Task: estimate the DFT (LDA) result for a substitutional antimony impurity at the selenium site in Zn5CdSeTe5 (P3m1) (sublattice concentration 1/4) (remark: doubtful: the moment doesn't fit the electron count, so bands are partly filled on this k-mesh).
Answer: net spin magnetisation per cell 0.544 Bohr magnetons and maximum local spin moment 0.237 Bohr magnetons

Task: estimate the DFT (LDA) result for V substituting for Cr in Y2CrFe (R3m) (1 in 7) (remark: doubtful: it includes the strain energy of another functional's geometry).
Answer: substitution energy E_sub -0.01 eV

Task: estimate the DFT (r2SCAN) result for a substitutional ruthenium impurity at the osmium site in osmium monosilicide (Pm-3m) (sublattice concentration 1/16).
Answer: substitution energy E_sub -0.59 eV

Task: estimate the DFT (LDA) result for SnGe5 (Cm).
Answer: calculated energy gap between occupied and unoccupied states 0.000 eV

Q: What does MS-PBEl give for a substitutional aluminum impurity at the iron site (site 1 of 4) in Co3Fe2 (P3m1) (doped with 6.25% aluminum)?
A: The DOS within ~0.4 eV of EF is 0.955 states/eV per atom, the spin polarization P close to the Fermi level is -37.47 % and the maximum local spin moment is 2.447 Bohr magnetons.

Task: estimate the DFT (r2SCAN) result for a neutral carbon vacancy (next to 3 Al and 3 Ti) in Ti3Al4C6 (R-3m) (52-atom supercell).
Answer: DOS within ~0.4 eV of EF 0.174 states/eV per atom

Q: What does DFT (r2SCAN) give for a substitutional potassium impurity at the calcium site in K2NiF4-type dicalcium silicate (sublattice concentration 1/10)?
A: The substitution energy E_sub is 5.46 eV.

Task: estimate the OFR2 result for CdLaPd (P-62m) (remark: doubtful: it includes the strain energy of another functional's geometry).
Answer: formation energy from the elements -0.70 eV atom⁻¹

Task: estimate the HISS result for a substitutional tantalum impurity at the gallium site in Ga2S2Te (I41md) (sublattice concentration 1/16).
Answer: calculated energy gap between occupied and unoccupied states 1.877 eV, net spin magnetisation per cell 2 Bohr magnetons and maximum local spin moment 1.139 Bohr magnetons

Task: estimate the mBEEF result for PbClI (P4/nmm) (remark: doubtful: it includes the strain energy of another functional's geometry).
Answer: formation energy from the elements -0.96 eV atom⁻¹

Q: What does rev-vdW-DF2 give for a substitutional scandium impurity at the platinum site in 1T-platinum disulfide (sublattice concentration 1/9)?
A: The calculated largest gap near EF is 0.341 eV and the calculated energy gap between occupied and unoccupied states is 0.000 eV.
When undoped PtS2 (P-3m1) is measured, the band gap is 0.95 eV (layer-type structure).

Q: What does hybrid DFT (HSE06) give for a neutral tellurium vacancy (next to 1 Cd and 3 Mg) in Cd3MgSTe3 (R3m) (32-atom supercell)?
A: The calculated largest gap near EF is 1.313 eV and the calculated energy gap between occupied and unoccupied states is 1.313 eV.

Q: What does HISS give for CuNi3Al6 (Amm2)?
A: The DOS within ~0.4 eV of EF is 0.145 states/eV per atom.

Task: estimate the HSE12s result for Ag2HPS4 (P1).
Answer: calculated electronic band gap 3.09 eV

Q: What does DFT-PBEsol give for Ge substituting for Al in ScV2AlO6 (R3) (1 in 4)?
A: The DOS within ~0.4 eV of EF is 0.453 states/eV per atom, the spin polarization P close to the Fermi level is 97.96 %, the net spin magnetisation per cell is 17 Bohr magnetons and the maximum local spin moment is 1.695 Bohr magnetons.

Task: estimate the DFT-PBEsol result for the (10-10) surface of Ga3Al2SbN3As3 (P31m) (5.1 Å film).
Answer: IP 4.74 eV

Q: What does DFT-PBEsol give for a thin (101)-oriented layer of Co2MoTi3 (roughly 9 Å in thickness, a {310} face of the cubic parent, outermost cobalt substituted with rhodium)?
A: The workfunction is 4.20 eV.

Task: estimate the DFT (r2SCAN) result for a (10-10)-oriented surface of CoNb (P63/mmc) (12.9 Å thick).
Answer: workfunction 4.32 eV

Task: estimate the DFT-PBEsol result for Ir3Te2 (R32).
Answer: DOS within ~0.4 eV of EF 0.814 states/eV per atom

Task: estimate the optB88-vdW result for a sheet of TiSnPt2Se8 (Cm) (2 layers).
Answer: calculated electronic band gap 0.48 eV

Q: What does DFT-PBEsol give for a (010)-oriented surface of PdPtSi (Amm2) (14.9 Å thick) (remark: doubtful: the cells may differ in a second way, such as a distortion that only some of them made, so their differences needn't come from the stated change)?
A: The workfunction is 4.82 eV.

Q: What does optB88-vdW give for a substitutional molybdenum impurity at the tantalum site in tantalum pentoxide (Cmmm) (doped with 25% molybdenum)?
A: The net spin magnetisation per cell is 0.920 Bohr magnetons and the maximum local spin moment is 0.678 Bohr magnetons.

Q: What does PET-OMAD-S (machine-learned potential) give for a (101)-oriented surface of Nb4TiGe3 (I4/mcm) (11.2 Å thick)?
A: The γ_surf is 2.00 J/m^2.

Task: estimate the DFT-PBEsol result for MgSc2Hf (P4/mmm) (remark: without LO-TO splitting).
Answer: ω_max(Γ) 242 cm^-1

Q: What does AM05 give for Au2CaBa (P4/mmm) (remark: doubtful: it includes the strain energy of another functional's geometry)?
A: The formation energy from the elements is -0.69 eV atom⁻¹.

Q: What does DFT (LDA) give for the (001) surface of SrTcO3 (C2/m) (8.2 Å film) (remark: doubtful: it includes the strain energy of another functional's geometry)?
A: The γ_surf is 1.18 J/m^2.

Task: estimate the DFT-PBEsol result for Ni3PdFe (P-1).
Answer: DOS within ~0.4 eV of EF 1.006 states/eV per atom, spin polarization P close to the Fermi level -54.57 % and maximum local spin moment 2.822 Bohr magnetons

Q: What does TASK give for a (110)-oriented surface of Zr6N5 (C2/m) (4.6 Å thick)?
A: The workfunction is 2.87 eV.

Q: What does DFT-PBEsol give for a neutral sodium vacancy in elpasolite FeNaK2F6 (40-site supercell, all Δμ = 0 relative to the elemental phases)?
A: The energy of formation is 4.46 eV.

Task: estimate the LAK result for a neutral Hf vacancy in Hf2NbC3 (P-3m1) (24-atom cell, from the pure elements) (remark: doubtful: it includes the strain energy of another functional's geometry).
Answer: energy of formation 7.83 eV

Q: What does HISS give for a 2D sheet of chromium triiodide (R-3) (2L)?
A: The maximum local spin moment is 3.372 Bohr magnetons.

Q: What does hybrid DFT (HSE06) give for a substitutional indium impurity at the aluminum site (site 2 of 2) in Al2IrLa (R3m) (sublattice concentration 1/16)?
A: The substitution energy E_sub is 0.54 eV.